SnRh₈ in No. 139 | optPBE-vdW (remark: doubtful: it includes the strain energy of another functional's geometry) | E_f: -0.04 eV per atom
Ni₂Ge in No. 194, tantalum at the germanium position, 25% Ta | HISS | density of electronic states g(E) within roughly 0.4 eV on either side of the Fermi level: 0.374 states/eV per atom
AuCs₄H₃ in No. 47 | r²SCAN | lattice parameter a: 4.633 Å | b: 6.789 Å | length of lattice vector c: 9.509 Å
In3O4 in I41/amd, Sn substituting for In (4-fold site), 1 in 12 | rSCAN | density of electronic states g(E) within roughly 0.4 eV on either side of the Fermi level: 0.121 states/eV per atom
Sc₈C₃O in No. 166, tungsten at the scandium position (next to 3 C), 1 in 16 | PET-OMAD-S (machine-learned potential) | substitution energy: 0.46 eV
CaPtGa in P-6m2 | PET-MAD-S 1.6 (machine-learned potential) | K_0: 70 GPa
Cr₂CoTe₄, (001)-oriented film, about 12 Å thick (on the ordered crystal's own axes) | HSE06 | magnetic moment per atom: 1.03 Bohr magnetons per atom
Co₃Ti₂Y in No. 123 | HSE06 | density of electronic states g(E) within roughly 0.4 eV on either side of the Fermi level: 0.353 states/eV per atom